DFT results

[r²SCAN with HSE06 band edges] AlO4V (#12), oxygen vacancy defect, Wyckoff 4i, x = 0.14, y = 0, z = 0.01, growth conditions giving the defect its lowest formation energy (remark: further charges may be stable): formation energy (EF = Eg/2) = 0.04 eV
[r²SCAN+rVV10 with HSE06 band edges] AgCuSnTe4Zn (#82), zinc vacancy defect, at the allowed chemical potentials that minimize its formation energy (remark: further charges may be stable): formation energy (EF = Eg/2) = 0.85 eV
[r²SCAN with HSE06 band edges] CaSn(BO3)2 (R-3), O vacancy, in the growth that favours it most (remark: further charges may be stable): formation energy (EF = Eg/2) = 2.32 eV
[r²SCAN with HSE06 band edges] S3Sc2 (#12), aluminum-for-scandium substitution, 2a site (0, 0, 0), most favorable growth conditions for the defect: formation energy (EF = Eg/2) = 0.38 eV